First-principles data

Formula  Symmetry  Theory  Result
PrBiCu2O2S2  P4mm, tetragonal  r2SCAN  number of electrons in occupied 3d states per Cu atom 9.8; DOS-weighted average of E − E_VBM over occupied Cu 3d states -1.97 eV; number of electrons in occupied 2p states per O atom 4.9; DOS-weighted average of E − E_VBM over occupied O 2p states -4.03 eV; number of electrons in occupied 3p states per S atom 4.9; DOS-weighted average of E − E_VBM over occupied S 3p states -3.73 eV
NbNi9Ge2  P4/mmm, tetragonal  r2SCAN  number of electrons in occupied 4p states per Ge atom 3.1; mean energy of the filled germanium 4p states measured from the Fermi level -5.13 eV
Sc4MgNi  F-43m, cubic  r2SCAN  number of electrons in occupied 3d states per Sc atom 1.9; mean energy of the filled scandium 3d states measured from the Fermi level -1.15 eV; number of electrons in occupied 3d states per Ni atom 8.9; mean energy of the filled nickel 3d states measured from the Fermi level -2.25 eV
LaCu12Be  Fm-3c, cubic  r2SCAN  number of electrons in occupied 5d states per La atom 2.3; mean energy of the filled lanthanum 5d states measured from the Fermi level -2.67 eV; number of electrons in occupied 4f states per La atom 0.2; mean energy of the filled lanthanum 4f states measured from the Fermi level -2.04 eV; number of electrons in occupied 3d states per Cu atom 9.8; mean energy of the filled copper 3d states measured from the Fermi level -3.20 eV
HfCoZn2  Pmmn  r2SCAN  number of electrons in occupied 5d states per Hf atom 3.7; mean energy of the filled hafnium 5d states measured from the Fermi level -2.38 eV; number of electrons in occupied 3d states per Co atom 7.9; mean energy of the filled cobalt 3d states measured from the Fermi level -1.94 eV; number of electrons in occupied 3d states per Zn atom 9.9; mean energy of the filled zinc 3d states measured from the Fermi level -7.58 eV
Ba8Sb5Cl  I-4, tetragonal  r²SCAN+rVV10  number of electrons in occupied 3p states per Cl atom 5.8; DOS-weighted average of E − E_VBM over occupied Cl 3p states -4.95 eV
V2Zn  Fmmm, orthorhombic  r2SCAN  number of electrons in occupied 3d states per V atom 4.1; mean energy of the filled vanadium 3d states measured from the Fermi level -1.56 eV; number of electrons in occupied 3d states per Zn atom 9.9; mean energy of the filled zinc 3d states measured from the Fermi level -7.49 eV
Ag3UCl8  C222, orthorhombic  r²SCAN+U  number of electrons in occupied 4d states per Ag atom 9.9; DOS-weighted average of E − E_VBM over occupied Ag 4d states -1.96 eV; number of electrons in occupied 6d states per U atom 2.4; number of electrons in occupied 5f states per U atom 2.6; DOS-weighted average of E − E_VBM over occupied U 5f states -1.72 eV; number of electrons in occupied 3p states per Cl atom 5.3
C12H18Co3N4O18  P-1  r²SCAN+U+rVV10  number of electrons in occupied 2p states per N atom 3.7; DOS-weighted average of E − E_VBM over occupied N 2p states -4.63 eV; number of electrons in occupied 1s states per H atom 0.4; DOS-weighted average of E − E_VBM over occupied H 1s states -7.44 eV; number of electrons in occupied 3d states per Co atom 7.2; DOS-weighted average of E − E_VBM over occupied Co 3d states -2.31 eV
VMo2Mn5B2  P4/mbm, tetragonal  r2SCAN  number of electrons in occupied 3d states per V atom 4.0; mean energy of the filled vanadium 3d states measured from the Fermi level -2.23 eV; number of electrons in occupied 4d states per Mo atom 5.2; mean energy of the filled molybdenum 4d states measured from the Fermi level -2.91 eV; number of electrons in occupied 3d states per Mn atom 5.8; mean energy of the filled manganese 3d states measured from the Fermi level -2.59 eV
Ni6SnSb  Pmm2, orthorhombic  r2SCAN  number of electrons in occupied 3d states per Ni atom 9.0; mean energy of the filled nickel 3d states measured from the Fermi level -1.86 eV; number of electrons in occupied 5s states per Sn atom 1.4; mean energy of the filled tin 5s states measured from the Fermi level -8.92 eV; number of electrons in occupied 5p states per Sn atom 3.1; mean energy of the filled tin 5p states measured from the Fermi level -4.48 eV
SiPF  R3m  r²SCAN+rVV10  number of electrons in occupied 3p states per Si atom 1.9; DOS-weighted average of E − E_VBM over occupied Si 3p states -4.77 eV; number of electrons in occupied 3p states per P atom 3.7; DOS-weighted average of E − E_VBM over occupied P 3p states -2.13 eV; number of electrons in occupied 2p states per F atom 5.6; DOS-weighted average of E − E_VBM over occupied F 2p states -5.43 eV